Simulation summary

one adsorbed Ir atom at an A-type step (square microfacet) of Ir(111) with an alternating Ir–Mg step edge by DFT (PBEsol) (remark: the same calculation in r2SCAN+rVV10 missed its lab check on metal adatoms; the adatom is metastable, as it's lower once it enters or rearranges the surface; the added element's arrangement is assumed) → E_ads at the step foot (vs. free atom, negative = bound) -7.692 eV
adsorption system of CF2 on hydroxylated Al2O3(0001) (α phase), 15.3 bridging OH nm^-2, adsorbed without dissociation, 0.73/nm² by RPBE-D3//r²SCAN+rVV10 (remark: not checked against measurements) → adsorption energy (negative if bound) -0.41 eV
amorphous mixed oxide of indium, gallium and zinc in the atomic proportions 1:1:2, In atom (bonded to 5 O; to 6 O without the defect; 2.52 Å from the defect) at interstitial H (charge +1; as a hydroxyl; nearest metals Zn at 2.3 Å, In at 2.5 Å, Zn at 2.6 Å, In at 2.7 Å and Zn at 3.2 Å) by LAK on r²SCAN geometries (remark: such values missed their lab check, which had only other elements; a learned potential made the glass) → C_Q (e²qQ/h) of ¹¹⁵In 240 MHz
amorphous mixed oxide of indium, gallium and zinc in the atomic proportions 5:1:3, Zn atom (bonded to 4 O; 3.91 Å from the defect) at an O vacancy (charge 0; the missing O was bonded to 4 In; nearest metals In at 1.7 Å, In at 1.9 Å, In at 2.1 Å, In at 2.6 Å and Zn at 3.2 Å) by DFT (r2SCAN) (remark: such values missed their lab check; a learned potential made the glass; it may ionize in a larger cell) → C_Q(⁶⁷Zn) 16.9 MHz, EFG asymmetry parameter η 0.45
thorium at the coherent Ir(111)//Ru(0001) interphase boundary, one solute per 0.77 nm² of interface, lattice-matched at 1:1 surface cells with a 0° twist, mismatch strain of 0.5% and 0.5% taken up by Ru by RPBE (remark: not checked against measurements; an idealized interface, with no sites tried inside the Ru) → segregation energy at the most stable site, relative to a substitutional site in bulk Ir (negative = favorable segregation) 0.01 eV
polar o-phase (Pca21) ZrO2 (001) film with 4 layers of metal ions and vacuum on both sides, polarized along c, with OH⁻ and H⁺ bound to the positive and negative surfaces respectively, each at a coverage of 1 per 27 Å² by PBEsol on r²SCAN+rVV10 geometries (remark: not checked against measurements; sensitive to the arrangement of H) → vacuum level step across the film (positive-polarization side minus negative-polarization side) -0.03 eV
the aqueous cleavage of the Ga-N bond of Ga(OH)2(H2O)-NH2 (a cluster model of GaN) by water, 3 further explicit waters, in pure water, hydrolysis by PBE0-D3(BJ)/SMD//B3LYP-D4 (remark: this method missed its lab check; the metal has fewer neighbors than in many solids, so may react far more easily than its film; the metal may hold too few waters; ωB97M-V's barriers on metals are below measured ones) → ΔG‡ at 25 °C (maximum rise in G from the reactants or any prior minimum) 46.0 kJ/mol, lg(k/s⁻¹) per bond from Eyring theory in pure H2O at 25 °C 4.7
a-InGaZnO4 model prepared by cooling at 3 K/ps, O atom (neighbours Ga at 1.85 Å (which has 4 O), Zn at 1.96 Å (3 O), Zn at 1.99 Å (5 O); 2.73 Å from the defect) at an O vacancy (charge +1; the missing O was bonded to 1 In, 1 Ga and 1 Zn; nearest metals In at 1.8 Å, Ga at 2.2 Å, Zn at 2.2 Å, Zn at 2.8 Å and Ga at 3.0 Å) by DFT (r2SCAN) (remark: a learned potential made the glass; it may ionize in a larger cell; this form is never the stable one in HSE06) → atomic s spin population ρs in the PAW sphere 0.009 electrons, p contribution to the atom's net spin in its projector augmented-wave (PAW) sphere 0.040 electrons